Simulation summary

| crystal | symmetry | system | theory | minimum direct gap from r²SCAN-based G₀W₀ [eV] | smallest vertical gap minus band gap by single-shot GW on r2SCAN orbitals [eV] |
|---|---|---|---|---|---|
| Ge3 O8 Si1 | C2/m | start: r²SCAN | G0W0 from r²SCAN | 5.31 | 0.00 |